First-principles data

| crystal | space group | method | remark | net magnetic moment [μB/atom] |
|---|---|---|---|---|
| Mg2Pd3Sb | P-3m1 | r2SCAN | - | 0.00 |
| Ta6Nb3Te2S3 | P21/m | r2SCAN+rVV10 | - | 0.00 |
| CaAg3Ga2 | P6/mmm | r2SCAN | - | 0.00 |
| Sc3S4 | R3m | vdW-DF-cx | - | 0.00 |
| Sr3Al2Ge2 | Immm | r2SCAN | - | 0.00 |
| NiRhAs | P4/nmm | r2SCAN | - | 0.00 |
| PbNb5Se8 | C2/m | r2SCAN | the magnetic order is undecided | 0.02 |
| Fe3Al2B2 | Cmmm | r2SCAN | the magnetic order is undecided | 0.00 |
| La5IrSe4 | I4/mmm | optB86b-vdW | - | 0.00 |
| Pt3Au2 | R-3m | r2SCAN | - | 0.00 |
| IrPt | R-3m | r2SCAN+D4 | - | 0.00 |
| NaCu2Te2 | P-3m1 | optB86b-vdW | - | 0.00 |
| VCrAlC | P-3m1 | r2SCAN | - | 0.00 |
| cubic calcium titanate | Pm-3m | r2SCAN | - | 0.00 |
| Mn3Pd7 | C2/m | r2SCAN | - | 0.00 |
| NdCu3S3 | P-31m | HSE06 | 4f moments left out | 0.00 |
| Ho6WO12 | R-3 | HSE06 | 4f moments left out | 0.00 |
| SiC4N4H10 | P21 | r2SCAN | - | 0.00 |
| Zr6PdZn | Pm-3 | r2SCAN | the magnetic order is undecided | 0.09 |
| parkerite-type Rh3Bi2S2 | - | r2SCAN | - | 0.00 |
| ThCd3 | P63/mmc | r2SCAN | - | 0.00 |
| ordered NaIn0.5Al0.5Te2 | I-4 | HSE06 | - | 0.00 |
| NaZn2GaTe4 | I-42m | r2SCAN+rVV10 | - | 0.00 |
| Li3Ba4H10 | I4/mmm | r2SCAN+rVV10 | the magnetic order is undecided | 0.06 |
| lanthanum monogermanide | Cmcm | PBEsol | - | 0.00 |
| BaAg4Te3 | P4/mmm | r2SCAN+rVV10 | - | 0.00 |
| LaMgGa | P-62m | PBEsol | - | 0.00 |
| CBTSe | P3121 | r2SCAN | - | 0.00 |
| HgGaSbTe | R3m | HSEsol | - | 0.00 |
| stannite CZTS | - | HSE06 | - | 0.00 |
| Zn3BeS4 | I-42m | HSE06+D3 | - | 0.00 |
| MgGeAs2 | I-42d | vdW-DF-cx | - | 0.00 |